DFT results

We ran PET-OMat-S (machine-learned potential) on a neutral Hf monovacancy in ordered Hf$_{0.25}$Zr$_{0.25}$Ti$_{0.5}$N (Pmm2) (pure-element reservoirs, 32-atom supercell) and found that its defect formation enthalpy ΔH$_f$ is 3.6 eV. When a neutral Te monovacancy (site 2 of 5) in ordered Mg$_{0.4}$Cd$_{0.6}$Te (Cm) (pure-element reservoirs, 30-atom supercell) is calculated with r2SCAN, the defect formation enthalpy ΔH$_f$ is 3.6 eV. We ran PBEsol on a neutral In-on-As antisite in In4AsP3 (P-43m) (32-atom cell, from the pure elements) (remark: doubtful) and found that its defect formation enthalpy ΔH$_f$ is 2.6 eV. When a neutral Cu interstitial defect in ordered Mg$_{0.5}$Zn$_{0.5}$O (Cm) (pure-element reservoirs, 32-atom supercell) is calculated with LDA (remark: doubtful: it includes the strain energy of another functional's geometry), the defect formation enthalpy ΔH$_f$ is 3.0 eV.